Calculated properties

crystal & symmetry & system & functional & result & lab value \\
\hline
paraelectric LiNbO3 & R-3c & - & r2SCAN meta-GGA & theoretical minimum direct energy gap 3.090 eV & LiNbO3 (R3c): smallest direct gap = 3.8 eV (single crystal, optical absorption) \\
rhombohedral SrLa2SnO6 & No. 148 & - & HSE06 hybrid DFT & theoretical E_gap 5.35 eV & - \\
orthorhombic Ti4CN3 & No. 65 & uniaxial strain ε = -0.8% along [010] & PET-OMAD-S (machine-learned potential) & E(ε) − E(0) 1.032 meV atom⁻¹; uniaxial normal stress (compression negative) -4.469 GPa & - \\
tetragonal IrNi6Cu & No. 123 & - & r²SCAN+rVV10 & magnetic moment per atom 0.64 Bohr magnetons per atom & - \\
B2 RhMn & - & - & TM & electronic density of states near the Fermi level (within about 0.2 eV) 0.721 states/eV per atom; mean magnitude of the group velocity on the Fermi surface 4.233 10⁵ m/s; spin polarization P close to the Fermi level 81.36 %; largest atomic spin magnetic moment 3.470 Bohr magnetons & RhMn (tetragonal CuAu (L1_0) type, P4/mmm): ordered moment = 2.3 μB (for Mn, 77 K, neutron diffraction) \\
rhombohedral VRe3Te8 & No. 166 & - & vdW-DF-C09 & electronic density of states near the Fermi level (within about 0.4 eV) 0.748 states/eV per atom & - \\
triclinic CrPt4 & No. 2 & -1.2% (100) biaxial strain & DFT (PBEsol) & cell parameter a 3.813 angstrom; b-axis length 4.741 angstrom; cell parameter along the c axis 4.723 angstrom; volumetric mass density 19.33 g/cm3; average nearest-neighbor distance ⟨dNN⟩ 2.680 angstrom; shortest Pt nearest-neighbour distance 2.676 angstrom & - \\
hexagonal Ni3In & No. 194 & +3% (0001) biaxial strain & CHGNet 0.3.0 (machine-learned potential) & atomic volume 13.3 A^3/atom & - \\